DFT results

Task: estimate the DFT (r2SCAN) result for ZrRh2Si [Cmcm].
Answer: unscreened plasma energy of free electrons 3.70 eV, least unscreened plasma energy over polarisations 2.81 eV, sunlight absorbed by an opaque piece 44 %, daylight through a 10 nm film 19 % and mean interband ε2 from 800 to 2500 nm 32

Task: estimate the r2SCAN+rVV10 result for InLiTeSe [I2_12_12_1].
Answer: mean electron mass 0.26 electron masses

Q: What does DFT (r2SCAN) give for Ni4TiZr2As4 [Pm]?
A: The field gradient Vzz (Ti) is -2.21 ×10²¹ V/m², the field gradient's asymmetry (Ti) is 0.30, the quadrupole coupling size (Ti) is 13.2 MHz and the highest NQR line (Ti) is 2.81 MHz.

Task: estimate the DFT (r2SCAN) result for YNi2Si [Pnma].
Answer: mean Bader basin volume (Y) 14.3 Å³, mean Bader basin volume (Ni) 15.2 Å³ and mean Bader basin volume (Si) 15.5 Å³

Q: What does r2SCAN with spin–orbit coupling give for Ga2Te2S [Cc]?
A: The valence spin splitting is 38 meV, the valence spin splitting coefficient α is 0.86 eV Å and the conduction spin splitting is 140 meV.

Task: estimate the r2SCAN+rVV10 result for RuLa7Cl12 [R-3].
Answer: electron mass (in the ab plane) 7.6 m_e and electron mass (along c) 6.8 m_e

Task: estimate the DFT (r2SCAN) result for GaCuRhTi [F-43m].
Answer: absorption of a small sphere in water (400 to 700 nm) 11 μm²/μm³ and absorption of a small sphere in water (700 to 1350 nm) 3.5 μm²/μm³

Task: estimate the r2SCAN+rVV10 result for Sr3GeP4 [Pnma].
Answer: nearest neighbours (Ge–P) 2.26 Å, nearest neighbours (P–P) 2.26 Å and nearest neighbours (Sr–P) 2.95 Å